CsCl-type AlRh, (110) facet, film thickness 17.0 Å by optB86b-vdW → vacuum work function 5.08 eV
orthorhombic CaH2, (010) facet, film thickness 8.8 Å by DFT-LDA → IP 4.65 eV
alpha-AlNaO2, (11-20) facet, film thickness 5.7 Å by optB86b-vdW → E_vac − E_CBM 2.24 eV
TaWMo2S8 in Cm, sheet, 2 layers by DFT-LDA → vacuum work function 6.08 eV
Nb2WMo in Cmmm, (010) surface, 6.8 Å film by DFT-LDA → density of states N(E) averaged over approximately EF ± 0.2 eV 1.087 states/eV per atom
Ru3Pd in Pm-3m, no. 221, (111) facet, film thickness 13.1 Å by r²SCAN+rVV10 → surface energy γ 2.61 J/m²
GeCrTe3 in R-3, no. 148, freestanding sheet, 2 monolayers by r²SCAN+rVV10 → IP 5.20 eV
2H-WSe2 in P6_3/mmc, no. 194, neutral selenium monovacancy, (0001) biaxial strain ε = +0.8%, 24-atom cell, Se-rich limit by SevenNet-l3i5+D3(BJ) (machine-learned potential) → formation enthalpy 2.82 eV
Al2Ga3As4Sb in Cm, no. 8, neutral aluminum monovacancy (next to 4 As), 30-atom supercell by GGA-PBEsol (remark: doubtful: the moment doesn't fit the electron count, so bands are partly filled on this k-mesh) → calculated energy gap between occupied and unoccupied states 0.000 eV
HfOS in P213, (001) surface, 8.5 Å film by GGA-PBEsol → E_vac − E_CBM 3.08 eV
SnGe7Si4 in P3m1, no. 156, phosphorus-for-silicon substitution (site 4 of 4), 1 in every 12 substituted by GGA-PBEsol → lattice parameter a 4.019 angstrom, lattice constant c 19.60 angstrom, average bond length at the dopant site (4 nearest neighbors) 2.434 angstrom, relative change in volume per atom 0.288 %
MoSeTe in Pmn2_1, no. 31 by PET-MAD-S 1.6+D3(BJ) (machine-learned potential) → formation energy per atom -0.45 eV atom⁻¹
Si2CGe in P-4m2, no. 115, aluminum-for-silicon substitution (next to 4 C), 12.5% Al substitution by r2SCAN meta-GGA → lattice parameter a 3.455 angstrom, lattice constant c 10.16 angstrom, average bond length at the dopant site (4 nearest neighbors) 2.086 angstrom, relative change in volume per atom 0.568 %
SnPb2Cs4GeI12 in Pm, no. 6 by GGA-PBE → cell volume per atom 47.7 Å³ per atom
α-MgCl2 in R-3m, sheet, 4 layers by PBE+D3(BJ) → nearest-neighbor distance averaged over all atoms 2.501 angstrom, out-of-plane distance between the outermost atoms 20.32 angstrom, average interlayer spacing 5.853 angstrom
Cd2SrPSb in P3m1, no. 156 by MACE-MPA-0 (machine-learned potential) (remark: without LO-TO splitting) → top zone-centre optical mode 193 cm^-1
Ca2CuAl7 in P4mm, neutral Ca vacancy (next to 16 Al), 40-atom cell, from the pure elements by PBE+D4 (remark: doubtful: it includes the strain energy of another functional's geometry) → formation enthalpy 2.73 eV
Hf2CSn MAX phase in P6_3/mmc, no. 194, boron-for-carbon substitution, 1 in every 8 substituted by TPSS (remark: doubtful) → density of states N(E) averaged over approximately EF ± 0.4 eV 0.317 states/eV per atom
SnPbSe2 in R-3m, no. 166 by GGA-PBEsol → lattice parameter a 4.259 angstrom, lattice constant c 20.89 angstrom, crystallographic density Dx 7.343 g/cm³, nearest-neighbor distance averaged over all atoms 2.997 angstrom, minimum nearest-neighbour distance 2.980 angstrom
HfTiPtSe6 in P3m1, neutral Ti vacancy, 36-atom cell, from the pure elements by optB88-vdW (remark: doubtful: it includes the strain energy of another functional's geometry) → formation enthalpy 5.09 eV
AlNb2N3 in C2/m, no. 12, (100) facet, film thickness 14.0 Å by r2SCAN meta-GGA → density of states N(E) averaged over approximately EF ± 0.2 eV 0.314 states/eV per atom
CoNi2Si6 in Immm, (110) surface, 12.3 Å film by DFT-LDA → density of states N(E) averaged over approximately EF ± 0.2 eV 0.196 states/eV per atom
ZnAl2 in P-3m1, (10-10) surface, 9.7 Å film by GGA-PBEsol → calculated VBM–CBM gap 0.00 eV
ZrGa2-type Al2Ti, (010) facet, film thickness 12.1 Å by WC → vacuum work function 4.29 eV